{"compound": "LiBa2AlGe2", "space_group": "Ibam", "method": "r2SCAN+rVV10", "remark": "without scattering by electrons; metallic, and in good metals electrons carry most of the heat; the lattice part leaves out scattering by electrons, so may be too high", "lattice thermal conductivity along a at 300 K by the Boltzmann equation in r2SCAN [W/(m K)]": 2.83, "lattice thermal conductivity along b at 300 K by the Boltzmann equation in r2SCAN [W/(m K)]": 1.68, "lattice thermal conductivity along c at 300 K by the Boltzmann equation in r2SCAN [W/(m K)]": 3.12, "mean lattice thermal conductivity with one isotope of each element at 300 K by the Boltzmann equation in r2SCAN [W/(m K)]": 2.58, "lattice thermal conductivity in its best direction at 300 K by the Boltzmann equation in r2SCAN [W/(m K)]": 3.12}
{"compound": "Co3Al4", "space_group": "R-3m", "method": "r2SCAN, with independent particles", "film's extinction coefficient k at 365 nm": 1.59, "film's refractive index n at 365 nm": 2.38}